formula  system  method  remark  result
SiHCl3 adsorbed on Si-terminated tetragonal MoSi2(112) precovered with 4.0 PF3 per nm²  1.24 nm² cell  rev-vdW-DF2  this method missed its lab check on clean surfaces; an adsorbed state may be short-lived; the layer has a lower arrangement that the search missed; the search may have missed a lower arrangement of the layer  E_ad (negative = bound) -0.45 eV; adsorption energy penalty vs. the clean surface (positive = weaker binding) -0.05 eV
Al(CH3)2Cl adsorbed on the CH3CH(CH3)O-precovered Al-terminated Al3Ti(110) surface (3.6 CH3CH(CH3)O/nm²)  simulation cell of 1.4 nm² in the surface plane  optB88-vdW//rev-vdW-DF2  the same calculation in rev-vdW-DF2 missed its lab check on clean surfaces; the layer rearranges into a higher form than its reference, and a lower one may exist; an adsorbed state may be short-lived  E_ad (negative = bound) -1.15 eV
MoBr4 on Si-terminated Mo3Si(110) with 17.7 preadsorbed Si atoms per nm²  simulation cell of 1.35 nm² in the surface plane  rev-vdW-DF2  this method missed its lab check on clean surfaces; the surface itself rearranges; the search may have missed a lower arrangement of the layer  E_ad (negative = bound) -2.83 eV
trisilylamine adsorbed on hydroxylated β-Ga2O3(010), with 5.8 terminal OH and 5.8 bridging OH per nm²  0.73 intact molecules per nm²  RPBE-D3//r2SCAN+rVV10  not checked against measurements  energy of adsorption, negative when adsorption is favorable -0.63 eV
Pt(MeCp)Me3 adsorbed on bare Cu2O(111)  0.81 intact molecules per nm²  HSE06-D3//r2SCAN+rVV10  not checked against measurements; partly dissociated, with a bond stretched by over 18%  energy of adsorption, negative when adsorption is favorable -1.90 eV
atomic F adsorbed on Si-terminated C54-TiSi2(111) precovered with 13.2 F per nm²  simulation cell of 1.36 nm² in the surface plane  RPBE//rev-vdW-DF2  the same calculation in rev-vdW-DF2 missed its lab check on clean surfaces; the surface itself rearranges; the layer rearranges into a lower form than its reference; the layer has a lower arrangement that the search missed; the search may have missed a lower arrangement of the layer; may include a further rebuilding of the surface; the layer is metastable  E_ad (negative = bound) -5.18 eV
HNMe2 adsorbed on fluorinated monoclinic ZrO2(001), with 7.5 bridging F per nm²  0.93 intact molecules per nm²  RPBE-D3//r2SCAN+rVV10  not checked against measurements  energy of adsorption, negative when adsorption is favorable -1.44 eV
N2 adsorbed on fluorinated anatase TiO2(101), with 5.2 terminal F and 5.2 bridging F per nm²  coverage 0.86 per nm², intact  ωB97M-V//r2SCAN+rVV10  not checked against measurements  energy of adsorption, negative when adsorption is favorable -0.14 eV
PtCl2(CO)2 adsorbed on Si-terminated PtSi(011) (axes b < a < c) precovered with 2.5 H per nm²  1.58 nm² cell  rev-vdW-DF2  this method missed its lab check on clean surfaces; a pose with a barely broken bond is lower; an adsorbed state may be short-lived; it may split as it lands  E_ad (negative = bound) -1.91 eV
AlH(CH3)2 adsorbed on Al-terminated Al3Ta(110) precovered with 17.2 F per nm²  simulation cell of 1.4 nm² in the surface plane  RPBE//rev-vdW-DF2  the same calculation in rev-vdW-DF2 missed its lab check on clean surfaces; the surface itself rearranges; an adsorbed state may be short-lived; it may split as it lands; the layer has a lower arrangement that the search missed; may include a further rebuilding of the surface; the layer is metastable  E_ad (negative = bound) 0.19 eV
Zr(NMe2)4 adsorbed on fluorinated bixbyite Y2O3(111), with 3.1 bridging F per nm²  0.52 intact molecules per nm²  HSE06-D3//r2SCAN+rVV10  not checked against measurements  energy of adsorption, negative when adsorption is favorable -2.94 eV
cyclo[C(CCH2)CHCHCHCH] adsorbed on Ru/Si-terminated CsCl-type RuSi(110) precovered with 14.4 Si per nm²  simulation cell of 0.97 nm² in the surface plane  RPBE//rev-vdW-DF2  the same calculation in rev-vdW-DF2 missed its lab check on clean surfaces  E_ad (negative = bound) -0.80 eV; adsorption energy penalty vs. the clean surface (positive = weaker binding) -0.18 eV
iPrOH adsorbed on α-cristobalite SiO2(101) with 4.9 F per nm²  coverage 0.61 per nm², intact  RPBE-D3//r2SCAN+rVV10  not checked against measurements  energy of adsorption, negative when adsorption is favorable -0.41 eV
SiClF3 adsorbate on a tetragonal WSi2(112) slab with Si termination and a pre-existing F adlayer of 9.6 atoms nm⁻²  simulation cell of 1.24 nm² in the surface plane  optB88-vdW//rev-vdW-DF2  the same calculation in rev-vdW-DF2 missed its lab check on clean surfaces; the surface itself rearranges; may include a further rebuilding of the surface  E_ad (negative = bound) -0.51 eV; adsorption energy penalty vs. the clean surface (positive = weaker binding) -0.15 eV
SiCl4 on Si-terminated CoSi2(111) with 16.1 preadsorbed Si atoms per nm²  simulation cell of 1.12 nm² in the surface plane  RPBE//rev-vdW-DF2  the same calculation in rev-vdW-DF2 missed its lab check on clean surfaces  E_ad (negative = bound) 0.22 eV; adsorption energy penalty vs. the clean surface (positive = weaker binding) 0.00 eV
CH3CH(CH3)OH adsorbate on the Rh(111) slab with a pre-existing adlayer of 1.9 Cp rings/nm²  simulation cell of 1.57 nm² in the surface plane  RPBE//rev-vdW-DF2  the same calculation in rev-vdW-DF2 missed its lab check on clean surfaces  E_ad (negative = bound) 0.28 eV
Mo(PF3)6 adsorbed on Mo(110) precovered with 8.0 CO per nm²  1.75 nm² cell  RPBE//rev-vdW-DF2  the same calculation in rev-vdW-DF2 missed its lab check on clean surfaces  E_ad (negative = bound) 0.39 eV; adsorption energy penalty vs. the clean surface (positive = weaker binding) 0.02 eV
MoO2Cl2 adsorbed on bare tetragonal SrTiO3(001), TiO2-ended  coverage 0.83 per nm², intact  rev-vdW-DF2//r2SCAN+rVV10  not checked against measurements; the real surface's reconstruction is left out; at best metastable, as a reacted form is lower in r2SCAN+rVV10  energy of adsorption, negative when adsorption is favorable -2.29 eV
HBr adsorbed on AlN(0001), with OH on three in four of the top Al atoms and H2O on the rest  coverage 1.00 per nm², intact  rev-vdW-DF2//r2SCAN+rVV10  not checked against measurements; the slab has an unscreened polarization field; the surface is metastable, as it has a lower form; at best metastable, as a reacted form is lower in r2SCAN+rVV10  energy of adsorption, negative when adsorption is favorable -0.21 eV
CO adsorbed on bare rutile-phase GeO2(110)  0.93 intact molecules per nm²  HSE06-D3//r2SCAN+rVV10  depends on the slab's thickness  energy of adsorption, negative when adsorption is favorable -0.59 eV
EtOH adsorbed on hydroxylated α-Al2O3(0001), with 5.1 terminal OH and 5.1 bridging OH per nm²  0.73 intact molecules per nm²  rev-vdW-DF2//r2SCAN+rVV10  not checked against measurements; a bond of the surface opens  energy of adsorption, negative when adsorption is favorable -1.09 eV
Al(acac)I2* on Al-terminated NiAl(100)  acac: acetylacetonate  r2SCAN+rVV10//rev-vdW-DF2  the same calculation in rev-vdW-DF2 missed its lab check  E_ad (negative = bound) -4.04 eV; ΔE_f (vs. Al(s), CH4(g), H2O(g), HI(g), H2(g)) -2.17 eV
Pt(MeCp)Me3 adsorbed on a free monolayer of WSe2  0.66 intact molecules per nm²  rev-vdW-DF2//r2SCAN+rVV10  not checked against measurements  energy of adsorption, negative when adsorption is favorable -0.52 eV
IrF6 adsorbed on Ir(211) precovered with 5.5 H per nm²  1.09 nm² cell  r2SCAN+rVV10//rev-vdW-DF2  the same calculation in rev-vdW-DF2 missed its lab check on clean surfaces  E_ad (negative = bound) -2.55 eV